Calculated properties

[AM05] Ba3La6CoCu2 in P-31m, No. 162 (remark: doubtful: it includes the strain energy of another functional's geometry): alloy formation enthalpy from the P-3m1 parent compounds BaLa2Co and BaLa2Cu = -20.10 meV/atom